Computed values

At the HSE06 level, Sc2GeTe4 in C2/m shows a calculated band-gap energy of 0.71 eV.

At the BLYP level, HfNb4 in R-3m shows a calculated band-gap energy of 0.00 eV.

According to TM, delta-AuSn in P63/mmc (+3% uniaxial strain along [1-100], other dimensions held) has a calculated band-gap energy of 0.00 eV. Experimentally, unstrained AuSn (B8_1, P63/mmc) has a band gap of 0 eV (a metal, no gap).

At the HSE06 level, Er2In2S in R-3m shows a calculated band-gap energy of 0.00 eV.

According to DD-RSH-CAM, Cs2PbBr4 in C2/m (+2% biaxial strain in the (010) plane, other dimensions held) has a calculated band-gap energy of 5.06 eV.

At the HSE06 level, CuGa3P2Te2 in P-4m2 (fixed CuGa3P2Se2 cell) shows a calculated band-gap energy of 1.05 eV.

At the HSE06 level, Be2PbSiP4 in I-4 shows a calculated band-gap energy of 0.61 eV.

According to HISS, Ti4GePN2 in P-6m2 (fixed V4GePN2 cell) has a calculated band-gap energy of 0.00 eV.

At the r2SCAN+rVV10 level, CsAgMgTe2 in I-4m2 shows a calculated band-gap energy of 2.20 eV.

At the DD-RSH-CAM level, NaTlO in R-3m shows a calculated band-gap energy of 2.38 eV.

According to LDA, Al3As2Bi in P3m1 (fixed Al3As2Sb cell) (remark: doubtful: the gap is so narrow that the bands may be crossed or inverted) has a calculated band-gap energy of 0.12 eV.

According to r2SCAN-L, MgAlB4 in P6/mmm (2 + 2 superlattice) has a calculated band-gap energy of 0.00 eV. As measured, MgAlB4 (phase not stated) has a band gap of 0 eV (a metal, no gap).

At the r2SCAN+D3(BJ) level, YSbOS2 in P4/nmm (fixed BiSbOS2 cell) shows a calculated band-gap energy of 0.17 eV.

According to r2SCAN+SOC, Mg3TaN3 in Cmcm (-1% biaxial strain in the (100) plane) has a calculated band-gap energy of 0.00 eV.

According to HSE06, Ni2In2SnSb in P-4m2 (fixed Au2In2SnSb cell) has a calculated band-gap energy of 0.00 eV.

According to HSE06, YTi2Ga4 in I4/mmm has a calculated band-gap energy of 0.00 eV.

At the PBE0 level, GaSi2HS in P3m1 shows a calculated band-gap energy of 2.63 eV.

According to HSE06+D3(BJ), Si2Sb2Te5Se in P1 has a calculated band-gap energy of 1.01 eV.

According to HSE12s, BaSrBi2O2Te3 in Cm has a calculated band-gap energy of 1.60 eV.

At the HSE12s level, CaLa2AlO in P4/mmm shows a calculated band-gap energy of 0.00 eV.

According to HSE06, NaZr2N3 in P-3m1 has a calculated band-gap energy of 2.82 eV.

At the evGW@r2SCAN level, BiPTe2I2 in Pm shows a calculated band-gap energy of 1.31 eV.

According to HSE06, Ti3Hf in Amm2 has a calculated band-gap energy of 0.00 eV.

At the r²SCAN level, LiHg2BSe4 in I-4 (+3% biaxial strain in the (001) plane) shows a calculated band-gap energy of 0.79 eV.